r²SCAN on r²SCAN+rVV10 geometries gives a Si atom (in C2H6Si; bonded to 2 C, and to 2 Co of the surface) of the adsorbed product of the step SiMe3* → SiMe2* + Me* (earlier: SiMe3(NMe2) dissociates at its bond to NMe2) on uncovered (0001) face of cobalt (adsorbed at an areal density of 1.19/nm²) (remark: the product may have lower forms) a Bader charge of Si (ground state) of 1.60 e, a Bader charge of Si (with the core hole, counting its charge) of 0.59 e and an adsorbate's gain of Bader electrons with the core hole (which overstates the charge transfer) of 1.43.
HSE06+rVV10 on r²SCAN+rVV10 geometries predicts that one Ca atom on free-standing pristine monolayer 1H-WSe2 (remark: the same calculation in r2SCAN+rVV10 missed its lab check) has a binding energy (at its deepest site, against the free atom, positive if bound) of 0.75 eV and an energy relative to the free atom (at the transition state for passing through) of 3.62 eV.
r²SCAN ΔSCF on r²SCAN+rVV10 geometries predicts that an S atom (in CH3O2S; bonded to 2 O and C, and to W of the surface) of reacted MeSO3H (split into CH3O2S (on W) and OH (on W)) on uncovered (110) face of tungsten (adsorbed at an areal density of 0.88/nm²) (remark: not checked against measurements; other products may be lower) has a core-level S 2p3/2 binding-energy shift (relative to S bonded to 3 O and C in gaseous MeSO3H, after adding the adsorbate-free surface's work function) of -3.50 eV, an initial-state part of the S 2p3/2 shift (relative to S bonded to 3 O and C in gaseous MeSO3H, after adding the adsorbate-free surface's work function) of -0.11 eV and a final-state (screening) part of the S 2p3/2 shift (relative to S bonded to 3 O and C in gaseous MeSO3H, after adding the adsorbate-free surface's work function) of -3.39 eV.
r²SCAN with spin–orbit coupling + Boltzmann transport with a constant mean free path gives Rh2Al9 (P21/c) (r2SCAN structure, axes a < b < c) (remark: the same calculation in r2SCAN missed its lab check) an ordinary weak-field Hall coefficient at 295 K (negative if electron-like) (averaged over directions) of 4.66 ×10⁻¹⁰ m³/C.
r²SCAN+rVV10 predicts that the reaction MoO2Cl2 → MoO2Cl* + Cl* at a full inhibitor layer of chlorotrimethylsilane (bound by SiMe3Cl → SiC3H9* + Cl*; 2.0 per nm²) on bare Mo(110) (1.54 nm² cell) (remark: an unconfirmed saddle; the inhibitors move aside, over an unknown barrier) has a reacting Mo-Cl distance at the transition state (shorter of two) of 2.52 Å, a reacting Mo-Cl distance at the transition state (longer of two) of 2.79 Å and a reacting Mo-Mo distance at the transition state of 2.62 Å.
harmonic transition-state theory on RPBE//rev-vdW-DF2 predicts that the surface reaction Hf(NH)Cl3_ads → HfCl3_ads + NH_ads at the Hf/N-terminated (100) surface of HfN (remark: only an estimate, as no saddle converged) has a log10 of the forward rate constant in s⁻¹ (200 °C) of -13.8, a log10 of the forward rate constant in s⁻¹ (300 °C) of -9.2 and a log10 of the forward rate constant in s⁻¹ (400 °C) of -6.0.
transition-state theory on rev-vdW-DF2//r²SCAN+rVV10 (no better than guessing on published processes) predicts that the initial uptake of bis(cyclopentadienyl)dimethylhafnium after the inhibitor trimethoxy(propyl)silane (100 Pa; a layer with a one-molecule gap in each cell wherever it stays) on bare Cu(111) versus amorphous SiO2 with 4.1 OH per nm² (precursor at 10 Pa) (remark: this method missed its lab check on sticking probabilities; first steps on ideal surfaces, not a film's selectivity; one patch of a glass that a learned potential made; the limits are for a further step that takes 1 s or no time; the slab has a lower form; this approach missed its lab check on selectivity; uptake on Cu(111) may be too high) has a lower limit of log10 of the uptake rate on Cu(111) over that on SiO2 (150 °C) of -12.9, a lower limit of log10 of the uptake rate on Cu(111) over that on SiO2 (250 °C) of -11.8, a lower limit of log10 of the uptake rate on Cu(111) over that on SiO2 (350 °C) of -10.4, a upper limit of log10 of the uptake rate on Cu(111) over that on SiO2 (150 °C) of -7.3, a upper limit of log10 of the uptake rate on Cu(111) over that on SiO2 (250 °C) of -7.0 and a upper limit of log10 of the uptake rate on Cu(111) over that on SiO2 (350 °C) of -6.4.
ωB97X-D3(BJ) predicts that an intermediate in the gas-phase ligand-exchange reaction HfF4 + AlCl3 → HfClF3 + AlCl2F (spin singlet, original and newly formed bonds coexisting) has an entropy at 298 K and 1 bar relative to the separated reactants of -151.7 J/(mol K) and a total Hirshfeld charge on the first reactant's atoms of -0.01 e.